Simulation summary

Calculations on cubic Ca3 Hg1 N1 in #221 with r2SCAN yield a mass density of 4.79 g/cm^3, an E_hull (compound itself excluded from the hull) of -15 meV per atom and an atomisation energy per atom of 3.09 eV atom⁻¹.
Calculations on tetragonal C1 Mg1 N2 in #122 with r2SCAN+rVV10 yield a mass density of 1.98 g/cm^3, an E_hull (compound itself excluded from the hull) of 113 meV per atom and an atomisation energy per atom of 5.46 eV atom⁻¹.
Calculations on Cu7Au in Fm-3m with r2SCAN yield a mass density of 10.85 g/cm^3, an E_hull (compound itself excluded from the hull) of 24 meV per atom, an atomisation energy per atom of 3.82 eV atom⁻¹ and a N(E_F) of 0.27 per eV per atom.
With PET-MAD corrected by r2SCAN, by classical dynamics at 300 K, we obtain for monoclinic La1 O6 Sb1 Sr2 in #14 (temperature: 1600) a linear expansion coefficient α at 300 K from MD with a DFT-corrected force field of 10.0 ppm/°C.